First-principles data

compound & space group & case & theory & remark & result \\
\hline
cubic Y$_{2}$O$_{3}$ & - & nearest-neighbor $\mathrm{V_{Y}}$–$\mathrm{Ge_{Y}}$ pair, charge -1, spin 1/2, on the Y site with 6 O at a mean 2.28 Å and the Y site with 6 O at a mean 2.28 Å, about C1 symmetry, nucleus: O with 1 Ge at 1.81 Å and 3 Y at 2.42 to 2.50 Å, 2.89 Å from the atom with the most spin & HSE06 & this charge is never the stable one & isotropic ¹⁷O hyperfine coupling a -2.12 MHz; axial ¹⁷O hyperfine coupling b (A∥ = a + 2b) -3.56 MHz; quadrupole coupling eQVzz/h of ¹⁷O -5.12 MHz; field-gradient asymmetry η 0.04; net spin on the atom (in its Voronoi cell) 0.017 electrons; net p spin on the atom (in its PAW sphere) 0.016 electrons \\
hydroxylated MgO(111), with 13.1 bridging OH per nm² & - & F atom (bonded to 3 Mg of the surface) of reacted WF6 (split into F5OW (with O from the slab, with no bond to the surface) and F (on Mg)), coverage 1.09 per nm² & PBEsol ΔSCF on r²SCAN+rVV10 geometries & not checked against measurements; other products may be lower & core-level F 1s binding-energy shift (relative to F bonded to W in gaseous WF6) -5.83 eV \\
vacuum-separated Hf$_{0.5}$Zr$_{0.5}$O$_{2}$ (100) slab containing 6 cation planes and constructed from the non-centrosymmetric orthorhombic structure (space group Pca2_1) & - & polar axis c, Hf and Zr in alternate planes, 1×2 cell, bare, doped with 1 Ta for Hf and 1 N for O per 51 Å² cell, dopants in the middle layers & LDA on r²SCAN+rVV10 geometries & not checked against measurements; the doped film is only metastable & solution energy (taking up monoclinic TaON and giving off monoclinic HfO2) 0.620 eV per Ta \\
the reaction Ir(cyclo[CCHCHCHCH])* → Ir* + cyclo[CCHCHCHCH]* on Ir(100) & - & - & harmonic transition-state theory on optB88-vdW//rev-vdW-DF2 & the same calculation in rev-vdW-DF2 missed its lab check on barriers; an adsorbate's ring lies on the surface, and has nearly left its metal & log10 of the forward rate constant in s⁻¹ (200 °C) 8.0; log10 of the forward rate constant in s⁻¹ (300 °C) 8.8; log10 of the forward rate constant in s⁻¹ (400 °C) 9.5 \\
amorphous gallium zinc oxide with an atomic Ga:Zn ratio of 2:1 & - & Ga atom (bonded to 4 O; 3.63 Å from the defect) at an O vacancy (charge +2; the missing O was bonded to 2 Ga and 2 Zn; nearest metals Ga at 2.1 Å, Ga at 2.3 Å, Zn at 2.4 Å, Zn at 2.7 Å and Ga at 3.6 Å) & r2SCAN & not checked against measurements; a learned potential made the glass; without the cell's charged background, about 0.2 eV higher per unit of positive charge; with the core hole its sign may differ & initial-state Ga 1s binding-energy shift (relative to its element's mean in the defect-free film) 0.46 eV; initial-state Ga 1s binding-energy shift (relative to the same atom without the defect) 0.64 eV \\
reaction MoCp2Cl2(g) + 5/7 (CH3)3CNH2(g) → Mo(s) + 16/7 CpH(g) + 5/7 CH3CN(g) + 2 HCl(g) & - & - & ωB97M(2) with measured sublimation enthalpies & the same calculation in ωB97M-V missed its lab check & reaction enthalpy at 298 K 3.15 eV \\
Ru2Al3 & I4/mmm & Ca on Al's site, the lowest of the inequivalent sites & RPBE on r²SCAN geometries & not checked against measurements & solution energy (against bulk Ca and bulk Al) 2.90 eV \\
wurtzite ZnO & - & $\mathrm{Ni_{Zn}}$, charge 0, spin 1, about Cs symmetry, nucleus: Ni with 4 O at 1.96 to 1.99 Å, part of the defect and with the most spin & HSE06 & transition-metal guests' couplings missed their lab check; the orbital term is left out, and may be large & axial ⁶¹Ni hyperfine coupling b (A∥ = a + 2b) 11.2 MHz \\
hydroxyl-covered m-HfO$_{2}$($\bar{1}$11) with terminal OH at 2.3/nm², bridging OH at 2.3/nm² and H$_{2}$O at 2.3/nm² & - & Mo atom (bonded to 6 F, and to 2 O of the surface) of intact adsorbed MoF6, coverage 0.76 per nm² & r²SCAN ΔSCF on r²SCAN+rVV10 geometries & its lab check passed, but had no case like this; its calibration, in a metal, may not carry over; a bond of the surface opens; less sure, as electrons probably drifted into a level that the hole pulls down; functionals disagree widely; less sure for a transition metal in a compound & core-level Mo 3d5/2 binding energy (from the vacuum level of the adsorbate-free surface, calibrated to one measured line) 239.44 eV \\
amorphous gallium zinc oxide with an atomic Ga:Zn ratio of 1:2 & - & Zn atom (bonded to 4 O; 2.59 Å from the defect) at interstitial H (charge +1; as a hydroxyl; nearest metals Ga at 2.5 Å, Zn at 2.6 Å, Zn at 2.7 Å, Ga at 2.8 Å and Zn at 3.0 Å) & r2SCAN & such values missed their lab check; a learned potential made the glass; includes a lasting rearrangement of the glass & quadrupole coupling C_Q of ⁶⁷Zn 32.6 MHz; field-gradient asymmetry η 0.39 \\
Ti→W substitution at the coincident-site-lattice interface of C54 TiSi$_{2}$(001) and two-layer graphene & - & one solute atom per 0.59 nm², matched at 1:4 surface cells, rotated by 0.1°, graphene strained by -2.8% and -3.4%, with a the shortest axis and c the longest & r²SCAN+rVV10 & not checked against measurements; an idealized interface, with no sites tried inside the graphene & segregation energy from a substitutional site in bulk TiSi2 (negative if bound) (most stable site) 0.18 eV \\
hexagonal La2O3 & P-3m1 & N on O's site next to a vacancy of La, charge +2, at a 4-fold site of O, C1 symmetry, atom: the defect's N, with 2 O and 1 La as neighbours & r2SCAN & - & single-atom (Einstein) wavenumber (stiffest axis, with all other atoms held) 1035 cm-1; single-atom (Einstein) wavenumber (middle axis, with all other atoms held) 958 cm-1; single-atom (Einstein) wavenumber (softest axis, with all other atoms held) 179 cm-1 \\
As-site-doped AlAs (F-43m) with 6.8×10²⁰ C atoms per cm³ (3.12% of that sublattice) & - & periodic array of neutral dopants, at the undoped r2SCAN lattice, no spin-orbit coupling & LAK on r²SCAN geometries & the same calculation in HSE06 missed its lab check & optical effective mass of the holes 0.579 m_e; unscreened plasma energy 1.28 eV \\
C & Fd-3m & Li on C's site, charge -1, spin 1, about Cs symmetry, nucleus: Li with 6 C at 1.68 to 2.45 Å, part of the defect, 1.81 Å from the atom with the most spin & HSE06 & - & net p spin on the atom (in its PAW sphere) 0.057 electrons; net d spin on the atom (in its PAW sphere) 0.002 electrons \\
Ga$_{2}$S$_{2}$Se quintuple layer of α-In$_{2}$Se$_{3}$ type (Se-Ga-S-Ga-S from the top) & - & the polar form is the one with its fourfold metal below, uniform polarization reversal at fixed lattice, starting with the fourfold metal below and sixfold above, s is the path length over all atoms & r²SCAN+rVV10 & not checked against measurements & electrostatic potential step at s = 0.35 Å (vacuum above minus below) -1.26 V; electrostatic potential step at s = 0.67 Å (vacuum above minus below) -1.09 V; electrostatic potential step at s = 0.99 Å (vacuum above minus below) -0.83 V; electrostatic potential step at s = 1.31 Å (vacuum above minus below) -0.54 V; electrostatic potential step at s = 1.72 Å (vacuum above minus below) -0.15 V; electrostatic potential step at s = 2.07 Å (vacuum above minus below) 0.16 V \\
O vacancy near the SiO$_{2}$/Si$_{0.5}$Ge$_{0.5}$(001) interface, Si$_{0.5}$Ge$_{0.5}$ coherently strained to Si & - & 2.0 Å into the amorphous SiO2 from interface 1, total charge 0, reaction: Si-Si + H2 → Si-H + H-Si & HISS & one path at one site in one model; may include a change elsewhere in the stack; not checked against measurements & forward barrier 1.92 eV; reverse barrier 2.77 eV; reaction energy (final less initial state) -0.85 eV \\
SnF$_{4}$(001) slab & - & reaction SnH* + F* + SiH4(g) → SnH2* + SiH3F(g) at a top Sn atom (originally bonded to 6 F), 1.65 nm² cell & r²SCAN+rVV10 & not checked against measurements; a state may be metastable & reaction energy of the ligand's uptake -0.59 eV \\
cleavage of one Al–F bond in adsorbed Al(N(CH$_{3}$)$_{2}$)F$_{2}$ to give adsorbed Al(N(CH$_{3}$)$_{2}$)F and F on Al-terminated NiAl(100) & - & - & harmonic transition-state theory on optB88-vdW//rev-vdW-DF2 & the same calculation in rev-vdW-DF2 missed its lab check on barriers & log10 of the forward rate constant in s⁻¹ (200 °C) 8.1; log10 of the forward rate constant in s⁻¹ (300 °C) 8.9; log10 of the forward rate constant in s⁻¹ (400 °C) 9.6; log10 of the backward rate constant in s⁻¹ (300 °C, per site at unit coverages) 8.9; log10 of the reaction probability per collision from the gas (300 °C) 0.0 \\
amorphous In-Ga oxide (In:Ga = 1:1) & - & In atom (bonded to 5 O; 3.95 Å from the defect) at interstitial H (charge +1; as a hydroxyl; nearest metals Ga at 2.4 Å, Ga at 2.4 Å, In at 2.8 Å, In at 2.9 Å and Ga at 3.0 Å) & r2SCAN & such values missed their lab check, which had only other elements; a learned potential made the glass; includes a lasting rearrangement of the glass; the sign means little, as η is near 1 & quadrupole coupling C_Q of ¹¹⁵In -190 MHz; field-gradient asymmetry η 0.95 \\
wurtzite AlN & - & nearest-neighbor $\mathrm{Si_{Al}}$–$\mathrm{S_{N}}$ pair, in its lowest form at each charge & HSE06 & not checked against measurements & change in formation energy at a hydrostatic volume change of -1.5% (charge +1, Fermi level at the valence band top) 219 meV; change in formation energy at a hydrostatic volume change of +1.5% (charge +1, Fermi level at the valence band top) -213 meV; change in formation energy at -2% biaxial strain in the (001) plane (charge +1, Fermi level at the valence band top) 175 meV; change in formation energy at +2% biaxial strain in the (001) plane (charge +1, Fermi level at the valence band top) -171 meV; change in formation energy at -1% strain under uniaxial stress along [100] in the most favourable orientation (charge +1, Fermi level at the valence band top) 11 meV; change in formation energy at +1% strain under uniaxial stress along [100] in the most favourable orientation (charge +1, Fermi level at the valence band top) -35 meV \\
N diffusion along the coincidence interface of Mo(110) with N-terminated WC-type TaN(0001) & - & matched at 15:14 surface cells, rotated by 0.4°, TaN strained by 1.4% and -0.7% & r2SCAN & this method missed its lab check; an idealized interface & energy of the substitutional N above the most stable state of N there 1.41 eV; energy of the interstitial N above the most stable state of N there 0.00 eV \\
Si-I & - & nearest-neighbor $\mathrm{S_{Si}}$–$\mathrm{Au_{Si}}$ pair, in its lowest form at each charge & HSE06 & a charge isn't stable at this strain & change in formation energy at -2% biaxial strain in the (001) plane in the most favourable orientation (charge -1, Fermi level at the valence band top) -103 meV; change in formation energy at +2% biaxial strain in the (001) plane in the most favourable orientation (charge -1, Fermi level at the valence band top) -230 meV \\
3C-SiC & F$\bar{4}$3m, no. 216 & $\mathrm{Ag_{Si}}$, 3C polytype, charge -1, spin 1, about C3v symmetry, nucleus: Ag with 4 C at 2.12 to 2.15 Å, part of the defect, 2.15 Å from the atom with the most spin & r²SCAN on HSE06 geometries & - & net spin on the atom (in its Voronoi cell) 0.329 electrons \\
otherwise uncovered silicon (001) surface with 2×1 periodicity & - & reaction SiH2Cl* → SiHCl* + H* (decomposition of an adsorbed fragment; the group's H moves to a surface Si atom that is three or more bonds from its site, and its Si atom bonds to a surface Si atom that is two bonds from its site) at the two atoms of one dimer (Ge-SiH2Cl and Ge-Cl), 2.36 nm² cell & HSE06-D3(BJ)//r²SCAN+rVV10 & not checked against measurements; the reference surface relaxed to a lower form & reaction energy (to the product, at the best site found) -0.85 eV \\